Calculated properties

r2SCAN predicts that anatase TiO2 (I41/amd) with a 6.25% Hf fraction on the Ti sublattice (1.8×10²¹ cm⁻³) (periodic doping, neutral charge state, lattice vectors held at pristine r2SCAN values, -42m symmetry at the dopant) (remark: not checked against measurements) has a mean Hf nearest-neighbour bond length of 2.031 Å, a minimum nearest-neighbour distance of Hf of 2.004 Å, a longest Hf nearest-neighbor bond length of 2.086 Å, a deviation of the hafnium position from the ideal site of 0.00 Å and an avg. NN bond length of the replaced host atom (undoped) of 1.951 Å.